Computed values

formula & space group & system & method & remark & substitution energy [eV] \\
\hline
L10 manganese aluminum & - & silver substitutional on manganese, 1-in-16 replacement & DFT-HSE06 & doubtful & 0.2 \\
orthorhombic strontium copper oxide (Sr$_{2}$Cu$_{3}$O$_{5}$) & Cmmm & lithium substitutional on copper (site 1 of 2), 1-in-12 replacement & DFT-PBEsol & - & -2.0 \\
orthorhombic Sn$_{3}$Ge$_{8}$Si & Pmm2 & indium substitutional on tin (next to 2 Si and 2 Sn), 1-in-12 replacement & DFT (LDA) & doubtful: it includes the strain energy of another functional's geometry & 0.2 \\
trigonal Nb$_{4}$VC$_{2}$N$_{3}$ & P3m1 & cobalt substitutional on vanadium, 1-in-4 replacement & DFT (LDA) & doubtful: it includes the strain energy of another functional's geometry & 2.4 \\
Mg2Ga & P31c & Si substituting for Ga (9-fold site), 1 in 18 & DFT-PBEsol & doubtful: the cells may differ in a second way, such as a distortion that only some of them made, so their differences needn't come from the stated change & 0.3 \\
tetragonal hafnium germanide (Hf$_{2}$Ge) & I4/mcm & antimony substitutional on germanium, 1-in-8 replacement & DFT-HSE06 & - & 0.7 \\
tetragonal SrTiPt$_{2}$Al intermetallic & I-4m2 & tin substitutional on aluminum, 1-in-5 replacement & DFT (LDA) & doubtful: it includes the strain energy of another functional's geometry & 0.5 \\
φ-AgIn$_{2}$ & I4/mcm & titanium substitutional on indium, 1-in-16 replacement & MS0 & doubtful: it includes the strain energy of another functional's geometry & 0.3 \\
trigonal Mg$_{3}$Cd$_{3}$Se$_{5}$Te & P3m1 & iodine substitutional on selenium (site 5 of 5), 1-in-20 replacement & DFT-HSE06 & doubtful: it includes the strain energy of another functional's geometry & 2.0 \\
cubic Cu$_{3}$SbSe$_{4}$ & P-43m & bismuth substitutional on selenium, 1-in-16 replacement & DFT-r2SCAN & - & 1.3 \\
Eu2OI2 & Ibam & S substituting for O, 1 in 6 & DFT-PBEsol & - & 2.4 \\
A15 Mo$_{3}$Al & - & tungsten substitutional on aluminum, 1-in-8 replacement & PET-MAD-S 1.6 (machine-learned potential) & - & 1.6 \\